Simulation summary

formula; symmetry; functional; result
NbVO4; Cmm2; r2SCAN+U; "V quadrupolar coupling constant C_Q (absolute value) 10.4 MHz; highest zero-field quadrupole resonance frequency of the V nuclei 2.21 MHz"
Ni2Zr3B2N3; I4/mmm; r²SCAN; "B quadrupolar coupling constant C_Q (absolute value) 0.644 MHz; highest zero-field quadrupole resonance frequency of the B nuclei 0.322 MHz"